Calculated properties

HSE run on Ti5Ta (space group P-62m), +2.4% uniaxial strain along [0001], other dimensions held finished: computed band gap = 0.0 eV
HSE run on Sn₂SeSO₁₀ (space group C2), pressure: 1.5 GPa finished: computed band gap = 4.4 eV